{"formula": "low-density a-InGaZnO4 model with ρ = 5.24 g·cm⁻³", "case": "Zn atom (bonded to 4 O; 2.03 Å from the defect) at an O vacancy (charge +2; the missing O was bonded to 1 Ga and 2 Zn; nearest metals Zn at 1.9 Å, Zn at 2.0 Å, Ga at 2.2 Å, Zn at 3.3 Å and Ga at 3.5 Å)", "xc": "HSE06 on r2SCAN geometries", "remark": "such values missed their lab check; a learned potential made the glass", "C_Q(⁶⁷Zn) [MHz]": 27.6}